Calculated properties

## monoclinic InGaZnO₄ (indium gallium zinc oxide) (P2/m, monoclinic), Re substituting for Ga (Re_{Ga}), Ga and Zn ordered in rows, charge +1, spin 3/2, about C1 symmetry, nucleus: Ga with 4 O at 1.88 to 1.92 Å, 3.18 Å from the atom with the most spin
PBEsol on HSE06 geometries results
remark: the isotropic part lacks core polarization
isotropic hyperfine parameter a(⁶⁹Ga): 78.3 MHz
⁶⁹Ga anisotropic hyperfine parameter b (A∥ = a + 2b): 1.82 MHz

## amorphous SiO₂ with a free OH coverage of 1.4 per nm², reaction Si(CH3COO)3* + CH3COOH(g) → Si(CH3COO)4* + H* (on O) at a top Si atom (originally bonded to 4 O), 1.45 nm² cell
r2SCAN+rVV10 results
remark: not checked against measurements; a state may be metastable; another Si also takes a fifth neighbour, which the equation doesn't show; one patch of a glass that a learned potential made; the site is in a strained three-membered ring; the surface is metastable, as it has a lower form
reaction energy of ligand uptake: -0.67 eV

## cubic Mo (Im3̄m, cubic), F(off-centre, vacant Mo site)–S(Mo site) pair, 108-site supercell, 2.60 Å apart, on lattice sites 3.15 Å apart, sharing no host neighbours, F beside 4 Mo
r²SCAN results
closest S-Mo contact: 2.39 Å
S off-site displacement: 0.77 Å

## Mn-doped ZnO (P63mc, 1.39% of Zn sites substituted, 5.9×10²⁰ cm⁻³), periodic array of neutral dopants, at the undoped r2SCAN lattice, no spin-orbit coupling
r²SCAN results
remark: not checked against measurements
calculated mean energy of the lowest spin-majority Mn d level within the gap, measured from the valence-band maximum: 0.070 eV
calculated bottom of the lowest majority-spin Mn d level in the gap (above the valence band edge): 0.07 eV
calculated top of the lowest in-gap Mn d level in the majority-spin channel, above the VBM: 0.080 eV
percentage occupation of the lowest majority-spin Mn d-derived level in the band gap: 100 %
share on Mn of the lowest majority-spin Mn d level in the gap: 64 %

## tetragonal Ti₂CN (I4₁/amd, tetragonal), Os substituting for N (Os_{N}), an ordered alloy
PBEsol on r2SCAN geometries results
remark: not checked against measurements
heat of solution of osmium (references: bulk Os, N₂): 9.61 eV

## BH3 adsorbed on Ir(111) precovered with 21.3 B per nm², 1.03 nm² cell
RPBE//rev-vdW-DF2 results
remark: the same calculation in rev-vdW-DF2 missed its lab check on clean surfaces; the surface itself rearranges; the layer rearranges into a higher form than its reference, and a lower one may exist; the search may have missed a lower arrangement of the layer
change in E_ads with respect to the pristine surface (positive = less strongly bound): 0.28 eV

## Si(111), with one Cl on each top Si atom, Al atom (in C4H10AlO; bonded to O and C, and to Cl of the surface) of reacted AlMe2(OiPr) (split into C4H10AlClO (with Cl from the slab, with no bond to the surface) and CH3 (on Si)), coverage 0.87 per nm²
r2SCAN on r2SCAN+rVV10 geometries results
remark: other products may be lower
initial-state Bader charge of Al (no core hole): 2.33 e
final-state Bader charge of Al, including the core-hole charge: 2.49 e
adsorbate's uptake of Bader electrons in response to core ionisation (overstates the charge transfer): 0.32

## hydroxylated α-Al2O3(0001), with 15.3 bridging OH per nm², reaction O-H* + Mn(EtCp)2 → O-Mn(EtCp)* + EtCpH (first ligand exchange), 1.37 nm² cell
RPBE//r2SCAN+rVV10 results
remark: not checked against measurements; the gas's spin state is unsure
ΔE_ads before reaction (negative if bound): 0.85 eV
reaction energy from separated reactants to separated products: -0.06 eV
E(separated products, best site found) − E(separated reactants): 0.04 eV
ΔE_rxn from the separated reactants to the adsorbed products, prior to desorption: 0.26 eV

## amorphous Si3N4 with 4.3 NH2 and 4.3 NH per nm², etch step (*N)2SiF2 + HF(g) + HF(g) → (*N)SiF3 + *NH + HF(g) (HF breaking the Si-N back bond, with a second HF as the proton's relay; once the site has reacted with 1 HF), at the Si that starts bonded to F at 1.59, F at 1.60, N at 1.71 and N at 1.73 Å, whose 1.71 Å bond breaks, 1.16 nm² cell
HSE06-D3(BJ)//r2SCAN+rVV10 results
remark: r2SCAN+rVV10 missed its lab check on barriers; a higher saddle may lie on the way; a proton is already shared or passed in the adsorbed state; its edge-sharing tetrahedra may be unusually reactive; one patch of a glass that a learned potential made; one site of one small amorphous model; the surface is metastable, as it has a lower form
ΔE‡ relative to the adsorbed reactants: 1.27 eV

## cubic Y2O3 (Ia-3), Ca on Y's site next to Zr on Y's site, charge -1, spin 1/2, on the Y site with 6 O at a mean 2.28 Å and the Y site with 6 O at a mean 2.28 Å, about C1 symmetry, nucleus: Zr with 6 O at 2.14 to 2.29 Å, part of the defect and with the most spin
PBEsol on HSE06 geometries results
remark: hardly checked against measurements for such a metal; the isotropic part lacks core polarization
axial hyperfine parameter b of ⁹¹Zr (defined by A∥ = a + 2b): -8.80 MHz

## Al(acac)(CH₃)₂* → Al(CH₃)₂* + acac* on the Al-terminated Ni₂Al₃(101̄1) surface, acac: acetylacetonate
harmonic transition-state theory on optB88-vdW//rev-vdW-DF2 results
remark: the same calculation in rev-vdW-DF2 missed its lab check on barriers; DFT didn't follow the whole path
200 °C forward rate constant, log10(k/s⁻¹): 1.8
300 °C forward rate constant, log10(k/s⁻¹): 4.0
400 °C forward rate constant, log10(k/s⁻¹): 5.6
base-10 logarithm of the per-site reverse rate constant in s⁻¹ at 300 °C and unit coverages: 8.9
log10 of the reactive sticking probability at 300 °C: 0.0

## ferroelectric orthorhombic HfO₂, O vacancy neighboring Sr substituting for Hf (V_{O}–Sr_{Hf}), charge +1, spin 1/2, on the O site with 3 Hf at a mean 2.10 Å, about C1 symmetry
DD-PBE0 on HSE06 geometries results
remark: this charge is never the stable one; the electron may be partly the host's own
integrated spin density summed over all Hf sites: -0.03 electrons
integrated spin density summed over all O sites: 1.02 electrons
integrated spin density summed over all Sr sites: 0.01 electrons

## 4H-SiC(0001) with a monolayer of H (one on each outermost Si atom), etch step (*C)3Si• + Br2(g) → (*C)3SiBr + Br(g) (the dangling bond taking Br from Br2), 0.98 nm² cell
rev-vdW-DF2//r2SCAN+rVV10 results
remark: not checked against measurements; on the hexagonally stacked one of this polytype's two terraces
energy required to desorb the volatile reaction product: 0.45 eV

## CH₃NC(CH₃)NCH₂(a) → CH₃NC(CH₃)NCH(a) + H(a) on the Cu(111) facet
harmonic transition-state theory on optB88-vdW//rev-vdW-DF2 results
remark: the same calculation in rev-vdW-DF2 missed its lab check on barriers
200 °C forward rate constant, log10(k/s⁻¹): 1.7
300 °C forward rate constant, log10(k/s⁻¹): 3.7
400 °C forward rate constant, log10(k/s⁻¹): 5.2
base-10 logarithm of the per-site reverse rate constant in s⁻¹ at 300 °C and unit coverages: 7.7
log10 of the reactive sticking probability at 300 °C: -1.6

## gas-phase ligand exchange MoH2(EtCp)2 + SiH3N(CH3)2 → MoH(N(CH3)2)(EtCp)2 + SiH4
ωB97M-V//ωB97X-D3(BJ) results
remark: not checked against measurements; part of the path wasn't followed, so the barrier may be higher
activation enthalpy at 298 K relative to the separated reactants on the singlet surface: 213.8 kJ mol⁻¹

## beta-Ga2O3 (C2/m), Be on Ga's site next to Sn on Ga's site, charge 0, at a 4-fold site of Ga and a 6-fold site of Ga, Cs symmetry, atom: the defect's Be, with 4 O as neighbours
HSE06 at r2SCAN's lattice results
largest wavenumber from the one-atom partial Hessian (rest of the lattice frozen): 731 cm-1